| crystal | symmetry | theory | result |
|---|---|---|---|
| TaPt<sub>6</sub>Al | #123 | r2SCAN meta-GGA | nearest neighbours (Pt–Pt) 2.77 Å; nearest neighbours (Ta–Pt) 2.77 Å; nearest neighbours (Pt–Al) 2.79 Å |
| Mg<sub>3</sub>Au<sub>2</sub>In | #26 | r2SCAN meta-GGA | nearest neighbours (Mg–Au) 2.71 Å; nearest neighbours (Au–In) 2.90 Å |
| Sr<sub>3</sub>Mg<sub>2</sub>In<sub>4</sub> | #12 | r2SCAN meta-GGA | nearest neighbours (Mg–In) 2.90 Å; nearest neighbours (Sr–In) 3.46 Å |
| KTlBeI<sub>4</sub> | #11 | r2SCAN+rVV10 | nearest neighbours (Be–I) 2.41 Å; nearest neighbours (K–I) 3.43 Å; nearest neighbours (Tl–I) 3.51 Å |
| Sc<sub>3</sub>Au<sub>4</sub>Zn<sub>2</sub>In<sub>2</sub> | #164 | r2SCAN meta-GGA | nearest neighbours (Au–Zn) 2.59 Å; nearest neighbours (Au–In) 2.78 Å; nearest neighbours (Sc–Au) 2.87 Å |
| Sr2AgAl7 | P-4m2 | r2SCAN meta-GGA | nearest neighbours (Al–Al) 2.64 Å; nearest neighbours (Ag–Al) 2.66 Å; nearest neighbours (Sr–Al) 3.37 Å |
| PdSiSeS<sub>2</sub> | #12 | r2SCAN+rVV10 | nearest neighbours (Si–S) 2.12 Å; nearest neighbours (Si–Se) 2.29 Å; nearest neighbours (Pd–S) 2.34 Å |
| Sc<sub>6</sub>Pd<sub>5</sub>Sb | #65 | r2SCAN meta-GGA | nearest neighbours (Sc–Pd) 2.79 Å; nearest neighbours (Sc–Sb) 2.94 Å |
| Zr<sub>2</sub>Ti | #62 | r2SCAN meta-GGA | nearest neighbours (Zr–Ti) 2.87 Å |
| LaZrTa3O11 | C2 | r2SCAN meta-GGA | nearest neighbours (Ta–O) 1.93 Å; nearest neighbours (Zr–O) 2.06 Å; nearest neighbours (La–O) 2.43 Å |
| Y12Ni6Pb | Im-3 | r2SCAN meta-GGA | nearest neighbours (Ni–Ni) 2.34 Å; nearest neighbours (Y–Ni) 2.66 Å; nearest neighbours (Y–Pb) 3.50 Å |
| K<sub>3</sub>SnBr<sub>6</sub> | #148 | r2SCAN+rVV10 | nearest neighbours (Sn–Br) 2.63 Å; nearest neighbours (K–Br) 3.16 Å |